Simulation summary

We ran transition-state theory on r²SCAN+rVV10 (no better than guessing on published processes) on the initial uptake of MoCl5 after the inhibitor N,N-dimethylaniline (100 Pa; a layer with a one-molecule gap in each cell wherever it stays) on bare Mo(110) versus amorphous Si3N4 with 4.3 NH2 and 4.3 NH per nm² (precursor at 10 Pa) (remark: this method missed its lab check on sticking probabilities; first steps on ideal surfaces, not a film's selectivity; one patch of a glass that a learned potential made; the slab has a lower form; this approach missed its lab check on selectivity; uptake on Mo(110) may be too high; uptake on Si3N4 may be too high) and found that its log10 uptake rate on Mo(110) minus log10 uptake rate on Si3N4 at 250 °C is 0.0, its log10 uptake rate on Mo(110) minus log10 uptake rate on Si3N4 at 400 °C is 0.1 and its log10 uptake rate on Mo(110) minus log10 uptake rate on Si3N4 at 550 °C is 0.5.